DFT results

Calculations on an F atom (bonded to Si of the surface; accepting an H bond from F) of reacted NF3 (split into N2 (with N from the slab, with no bond to the surface), 2 × F (on Si) and HF (with H from the slab, with no bond to the surface)) on a-Si3N4 surface at coverages of 4.3 nm⁻² for NH2 and 4.3 nm⁻² for NH (coverage = 0.86/nm2) with r²SCAN ΔSCF on r²SCAN+rVV10 geometries (remark: its lab check passed, but had no case like this; one small patch, and a learned potential made the glass; the surface is metastable, as it has a lower form; other products may be lower) yield a core-level F 1s binding energy (from the vacuum level of the adsorbate-free surface, calibrated to one measured line) of 689.11 eV.
Calculations on an F atom (bonded to P; one of 12 alike) of gaseous tetrakis(trifluorophosphine)platinum (Pt(PF3)4) (single molecule in vacuum) with RPBE ΔSCF on r²SCAN+rVV10 geometries (remark: its lab check passed, but lacked some of these elements) yield a core-level F 1s binding energy (from the vacuum level, calibrated to one measured line) of 693.60 eV and a core-level F 1s binding-energy shift (relative to F bonded to H in gaseous HF) of -0.71 eV.
Calculations on an F atom (bonded to Si of the surface) of reacted SiF4 (split into F3Si (on Co) and F (on Si)) on bare CoSi2(111), ending in a Si-Co-Si trilayer (coverage 0.91 per nm²) with PBEsol ΔSCF on r²SCAN+rVV10 geometries (remark: its lab check passed, but had no case like this; other products may be lower) yield a core-level F 1s binding energy (from the Fermi level, calibrated to one measured line) of 684.48 eV.
With PBEsol ΔSCF on r²SCAN+rVV10 geometries, we obtain for an F atom (bonded to C; F-C 1.35 Å; one of 3 alike) of gaseous hexafluoroacetylacetone (enol) (Hhfac) (single molecule in vacuum) a core-level F 1s binding energy (from the vacuum level, calibrated to one measured line) of 694.38 eV and a core-level F 1s binding-energy shift (relative to F bonded to H in gaseous HF) of 0.07 eV.
With PBEsol ΔSCF on r²SCAN+rVV10 geometries, we obtain for an F atom (bonded to Mo; F-Mo 1.84 Å; one of 2 alike) of intact adsorbed MoF6 on Mo(110) with half a monolayer of O adsorbed at three-fold hollows in a (2×1) pattern (coverage = 0.89/nm2) (remark: its lab check passed, but had no case like this; partly dissociated, with a bond stretched by over 18%; at best metastable, as a reacted form is lower; a bond of the surface opens) a core-level F 1s binding energy (from the Fermi level, calibrated to one measured line) of 683.90 eV.
Calculations on an F atom (bonded to 3 Rh of the surface) of the adsorbed product of the step MoF6 → MoF5* + F* on clean Rh(111) (coverage = 1.01/nm2) with r²SCAN ΔSCF on r²SCAN+rVV10 geometries (remark: its lab check passed, but had no case like this; the product may have lower forms) yield a core-level F 1s binding energy (from the Fermi level, calibrated to one measured line) of 682.66 eV.
Calculations on an F atom (bonded to Ge) of intact adsorbed GeF4 on silanol-terminated SiO2 (α-cristobalite, (101) face) with 4.9 single ≡Si–OH sites per nm² (coverage = 0.61/nm2) with PBEsol ΔSCF on r²SCAN+rVV10 geometries (remark: its lab check passed, but had no case like this; at best metastable, as a reacted form is lower) yield a core-level F 1s binding energy (from the vacuum level of the adsorbate-free surface, calibrated to one measured line) of 691.57 eV.
Calculations on an F atom (in F4Mo; bonded to Mo; accepting an H bond from O; one of 4 alike) of the adsorbed product of the step O-H* + O-MoF5* → (O)2MoF4* + HF (earlier: MoF6 binds at O-H and loses F as HF) on surface-hydroxylated (0001) α-Al2O3 (areal density of bridging OH = 15.3 nm⁻²) (coverage = 0.73/nm2) with PBEsol ΔSCF on r²SCAN+rVV10 geometries (remark: its lab check passed, but had no case like this; the product may have lower forms) yield a core-level F 1s binding energy (from the vacuum level of the adsorbate-free surface, calibrated to one measured line) of 688.23 eV.
Calculations on an F atom (bonded to Si) of gaseous fluorotrimethylsilane (SiMe3F) (single molecule in vacuum) with HSE06 ΔSCF on r²SCAN+rVV10 geometries yield a core-level F 1s binding energy (from the vacuum level, calibrated to one measured line) of 691.78 eV and a core-level F 1s binding-energy shift (relative to F bonded to H in gaseous HF) of -2.53 eV.
With RPBE ΔSCF on r²SCAN+rVV10 geometries, we obtain for an F atom (bonded to Ta of the surface; one of 3 alike) of reacted ClF3 (split into Cl (on Ta) and 3 × F (on Ta)) on distorted cubic TaN(100) without adsorbates (coverage = 0.65/nm2) (remark: its lab check passed, but had no case like this; the thin slab distorts; the surface is metastable, as it has a lower form; the slab is probably too thin, so it may be 0.4 eV off; other products may be lower) a core-level F 1s binding energy (from the Fermi level, calibrated to one measured line) of 684.23 eV.
Calculations on an F atom (bonded to B, and to Ti of the surface; one of 2 alike) of intact adsorbed BF3 on TiSi2(001) (Strukturbericht C54, clean surface) (coverage = 0.64/nm2) with RPBE ΔSCF on r²SCAN+rVV10 geometries (remark: its lab check passed, but had no case like this; the thin slab distorts; the surface is metastable, as it has a lower form) yield a core-level F 1s binding energy (from the Fermi level, calibrated to one measured line) of 686.05 eV.
Calculations on an F atom (bonded to N; one of 3 alike) of gaseous nitrogen trifluoride (NF3) (single molecule in vacuum) with HSE06 ΔSCF on r²SCAN+rVV10 geometries yield a core-level F 1s binding energy (from the vacuum level, calibrated to one measured line) of 694.85 eV and a core-level F 1s binding-energy shift (relative to F bonded to H in gaseous HF) of 0.54 eV.